Computed values

We ran r2SCANh on Se substituting for Te in SnTe in Pnma (25% Se) and found that its calculated largest energy gap near the Fermi level is 0.934 eV and its calculated energy of the lowest unoccupied state relative to the highest occupied state is 0.934 eV. Measurements on undoped SnTe (Fm-3m) find a band gap of 0.18 eV. When neutral Ba_i in KBaSb in P31m, No. 157 (27-atom cell, from the pure elements) is calculated with DFT (r2SCAN), the formation energy E_f is 1.74 eV. We ran hybrid DFT (HSE06) on W_Mo in MoPd6Zn in P4/mmm, No. 123 (1 in 4) and found that its density of electronic states g(E) within roughly 0.4 eV on either side of the Fermi level is 0.292 states/eV per atom. We ran DFT-PBEsol on In_Ga (site 2 of 2) in TaRh5Ga4 in P4/mmm, No. 123 (1 in 16) and found that its density of electronic states g(E) within roughly 0.4 eV on either side of the Fermi level is 0.388 states/eV per atom. We ran hybrid DFT (HSE06) on Au_Hg in HgZn2S2Se in P3m1, No. 156 (1 in 4) (remark: doubtful) and found that its calculated largest energy gap near the Fermi level is 1.295 eV, its total magnetic moment per cell is 0.000 μB and its highest spin magnetic moment among all atomic sites is 0.000 μB. We ran LDA (VWN) on La3RhIn4 in Im-3m and found that its density of electronic states g(E) within roughly 0.4 eV on either side of the Fermi level is 1.128 states/eV per atom. When the (010) surface of RhBi2 in P21/c (6.8 Å film) is calculated with hybrid DFT (HSE06), the ionization potential is 4.22 eV. When Sr2Pt2SiGe5 in Amm2, No. 38 is calculated with r2SCAN-L (remark: doubtful: it includes the strain energy of another functional's geometry), the enthalpy of formation is -0.59 eV/atom.